Computed values

Task: estimate the rev-vdW-DF2 result for the band of the antisymmetric N-H stretch of NH2 bonded to Si (4 modes per cell) at the reacting site before the step N-H* + HfCl4 → N-HfCl3* + HCl on Si(100)-(2×1):H,NH₂ (one of each per dimer, NH₂ at the same end of every dimer in a row) (cell covering 1.2 square nanometres).
Answer: intensity-weighted average harmonic wavenumber 3456 cm^-1

Task: estimate the r2SCAN+rVV10 result for a loss peak (mostly the Mo-N stretch of N bonded to Mo and Si) in the infrared difference spectrum (after less before, reacting groups only, field normal to the surface, 20 cm-1 line width) of the step N-MoF5* + N2H4 → N-MoF4(NHNH2)* + HF (earlier: MoF6 binds at N-H and loses F as HF; one surface proton had also moved) on β-Si₃N₄(0001) with 6.0 NH₂/nm² and 6.0 NH/nm² (cell covering 1.5 square nanometres) (remark: such values missed their lab check in r2SCAN+rVV10; the product may have lower forms).
Answer: wave number (harmonic) 1107 cm^-1

Q: What does r2SCAN+rVV10 give for the band of the antisymmetric C-H stretch of CH3 bonded to O (4 modes per cell) at the reacting site after the step O-H* + Si(nPr)(OMe)3 → O-Si(nPr)(OMe)2* + MeOH on α-cristobalite SiO2(101) with 4.9 single silanols per nm² (1.6 nm² cell) (remark: such values missed their lab check in r2SCAN+rVV10; the product may have lower forms)?
A: The intensity-weighted average harmonic wavenumber is 3107 cm^-1, the anharmonic wavenumber ν̃_anh (Morse approximation) is 2977 cm^-1 and the harmonic frequency with H replaced by D is 2305 cm^-1.

Q: What does r2SCAN+rVV10 give for a gain peak (mostly the rock of CH3 bonded to N) in the infrared difference spectrum (after less before, reacting groups only, field normal to the surface, 20 cm-1 line width) of the step O-H* + SiMe2(NMe2)2 → O-SiMe2(NMe2)* + HNMe2 on hydroxylated α-Al2O3(0001), with 15.3 bridging OH per nm² (1.4 nm² cell) (remark: such values missed their lab check in r2SCAN+rVV10; the product may have lower forms)?
A: The wave number (harmonic) is 1293 cm^-1.